DFT results

When RbKHf4Sb4ON (P4/mmm) is calculated with DFT (r2SCAN), the V/N is 26.4 Å^3/atom.